DFT results

When MgGa2GeO6 (C2/c) is calculated with r2SCAN, the volume per atom is 10.4 Å^3/atom.
When orthorhombic PtSnTe (Pca21) is calculated with HSE06 with spin-orbit coupling, the offset of the lowest direct bandgap above the fundamental bandgap (HSE06 hybrid functional with spin–orbit interaction) is 0.13 eV and the HSE06 band gap reduction due to spin-orbit coupling is 0.00 eV.